Calculated properties

Crystal; Space group; Case; Theory; Remark; Result
Mo vacancy on Mo/Si-terminated A15 Mo3Si(211); -; non-reconstructed surface, lowest-γ termination; r2SCAN; "this method missed its lab check on pure metals' adatoms; this ideal face wouldn't be stable in equilibrium"; "migration barrier perpendicular to [01-1] 1.96 eV; E_f + Em, diffusion ⊥ [01-1], stoichiometric, 300 °C 2.52 eV"
hexagonal Pd2Si; P-62m; -; r2SCAN; -; bulk N(EF) 0.192 states/(eV atom)
wurtzite Al0.75Sc0.25N with Be on 2.08% of the cation sites and O on 2.08% of the anion sites; -; stress-free, one quasi-random Al35Sc12BeN47O cell, single domain; r²SCAN+rVV10; not checked against measurements; "piezoelectric coefficient e33 2.27 C/m²; piezoelectric coefficient e31 -0.70 C/m²; piezoelectric coefficient e15 -0.25 C/m²; effective thin-film piezoelectric coefficient e31,f -1.89 C/m²"
the gas-phase reaction HfCl4 + Si(CH3)(OSiH3)3 → Hf(CH3)Cl3 + SiCl(OSiH3)3; -; "second reactant: a molecular model of a methyl; surface modeled: a low-k organosilicate"; ωB97X-D3(BJ); -; "Hf-C bond length in the first product (bond formed by the reaction) 2.17 angstrom; MBO of the newly formed Hf–C bond in product 1 1.10; partial atomic charge (Hirshfeld) on Hf in product 1 0.68 e; distance between the newly bonded Si and Cl atoms in the second product 2.06 angstrom; Si-Cl Mayer BO (bond formed, product 2) 1.12; q_Hirshfeld(Si) at the reaction site in the second product 0.57 e"
oxygen vacancy near the Al2O3/GaN(0001) interface; -; 0.8 Å inside the a-Al2O3 layer, measured from interface 1 with the Ga-face (0001) of GaN; HSE06; "one site in one model; a lower structure may be missing; this method missed its lab check"; trap energy ET − EV for the +2/0 transition, with respect to the GaN valence band 2.05 eV
a free-standing (10-10) film of 12 cation layers cut from α (corundum, R-3c) Al2O3; -; indexed on a 4.8 × 4.8 × 13.0 Å cell, with 9 H2O taken up on each face per 62 Å² cell; PBEsol on r²SCAN+rVV10 geometries; the same calculation in r2SCAN+rVV10 missed its lab check; "surface formation energy (mean of both faces, relative to the crystal and free H2O at 0 K) -0.92 J/m^2; mean H2O uptake energy per molecule, relative to the adsorbate-free film (negative if downhill) -1.372 eV"
cubic Cu; Fm-3m; substitutional Mg-F pair (both on Cu sites), supercell size: 108 sites; PBEsol on rescaled r²SCAN geometries; the same calculation in r2SCAN missed its lab check on indium's pairs in Cu and Ag; binding energy of the lowest-energy configuration found (positive = attractive) 0.701 eV
a free-standing (100) film of 6 cation layers cut from antipolar orthorhombic (Pbca) ZrO2; -; indexed on a 10.1 × 5.3 × 5.1 Å cell, with 1 H2O taken up on each face per 27 Å² cell; r²SCAN+rVV10; not checked against measurements; "surface excess stress parallel to the cell edge of length 5.08 Å (positive values indicate tension) -2.79 N/m; surface stress ⊥ 5.08 Å cell edge (+ tensile, − compressive) 0.42 N/m; magnitude of the surface shear stress along the 5.08 Å cell edge 0.34 N/m"